Calculated properties

Task: estimate the DFT-HSE06 result for Sb_Pb (6-fold site) in tetragonal O4Pb3 (1 out of 12) (remark: doubtful: it includes the strain energy of another functional's geometry).
Answer: ΔE_sub -1.59 eV

Task: estimate the DFT-PBEsol result for S_P in C2Cr4GeP in P-6m2 (1 out of 4) (remark: doubtful).
Answer: ΔE_sub 0.25 eV

Task: estimate the OFR2 result for Cd_Au in Al2AuZr2 in C2/m (1 out of 6) (remark: doubtful: it includes the strain energy of another functional's geometry).
Answer: ΔE_sub 1.33 eV

Q: What does SevenNet-l3i5 (machine-learned potential) give for Zn_Ga in chalcopyrite CuGaS2 (1 out of 8)?
A: The ΔE_sub is 0.13 eV.

Task: estimate the r2SCAN+rVV10 result for As substituting for Sb in Y4SiSb2 in I-42d (1 in 8).
Answer: ΔE_sub -0.53 eV

Task: estimate the DFT-PBEsol result for Cu_Ag in AgBiF5 in C2/c (1 out of 4) (remark: doubtful).
Answer: ΔE_sub -1.15 eV

Task: estimate the SevenNet-l3i5 (machine-learned potential) result for Cr substituting for Pd in PdSe2 in Pa-3 (1 in 8).
Answer: ΔE_sub -0.48 eV

Task: estimate the DFT-HSE06 result for Te substituting for O (2-fold site) in In2Ge2O7 in Fd-3m (1 in 28) (remark: doubtful: it includes the strain energy of another functional's geometry).
Answer: ΔE_sub 7.75 eV

Task: estimate the PET-MAD-S 1.6 (machine-learned potential) result for Se substituting for Sb in In5NAs3Sb in R3m (1 in 4).
Answer: ΔE_sub -1.14 eV

Task: estimate the PET-OMat-S (machine-learned potential) result for Pb_Al (site 2 of 3) in AgAl4Au3La2 in C222 (1 out of 12).
Answer: ΔE_sub 1.09 eV

Task: estimate the DFT-HSE06 result for O_N (next to 3 Nb and 3 Ta) in CN4Nb3Ta2 in P-6m2 (1 out of 16).
Answer: ΔE_sub -1.69 eV

Q: What does DFT-r2SCAN give for S substituting for Se in CsHg2InSe4 in I222 (1 in 16)?
A: The ΔE_sub is -0.02 eV.

Task: estimate the vdW-DF2 result for Sb_Pd in In7Pd3 in Im-3m (1 out of 12) (remark: doubtful).
Answer: ΔE_sub 1.70 eV

Task: estimate the r2SCAN+rVV10 result for W_In in pyrochlore-type In2O7Si2 (1 out of 8).
Answer: ΔE_sub 2.58 eV

Task: estimate the MACE-MPA-0 (machine-learned potential) result for W_Ti (next to 4 Co, 1 Ir and 9 Ti) in CoIrTi4 in P4/mmm (1 out of 16).
Answer: ΔE_sub 0.67 eV

Q: What does optB88-vdW give for Cd_Zn in Cu2SSiTe3Zn in Cm (1 out of 4) (remark: doubtful: it includes the strain energy of another functional's geometry)?
A: The ΔE_sub is 0.13 eV.

Task: estimate the DFT-HSE06 result for Li_Ni in CuAl2-type NiTa2 in I4/mcm (1 out of 8) (remark: doubtful: it includes the strain energy of another functional's geometry).
Answer: ΔE_sub 2.55 eV

Task: estimate the PET-OMat-S (machine-learned potential) result for Al_In in InNTi2 in R-3m (1 out of 7).
Answer: ΔE_sub -0.16 eV

Task: estimate the DFT-PBEsol result for Sb_As in As2CaRu2 in I4/mmm (1 out of 10).
Answer: ΔE_sub 0.84 eV

Q: What does DFT-r2SCAN give for Au_Ni in Ba6CuNi in P-31c (1 out of 4)?
A: The ΔE_sub is -1.91 eV.

Task: estimate the r2SCAN+rVV10+SOC result for Si_Al (site 3 of 5) in Al7Ba2Ge in P-4m2 (1 out of 28).
Answer: ΔE_sub -0.09 eV

Q: What does DFT-r2SCAN give for Pt_Li in LiNb3O8 in Cmcm (1 out of 4)?
A: The ΔE_sub is 5.17 eV.

Task: estimate the DFT-PBEsol result for Mo_Ta in Pt2RuTa in P4/mmm (1 out of 8).
Answer: ΔE_sub 1.89 eV

Task: estimate the DFT-r2SCAN result for C_N (site 1 of 7) in N7NbTi3Zr3 in Cm (1 out of 21).
Answer: ΔE_sub 1.49 eV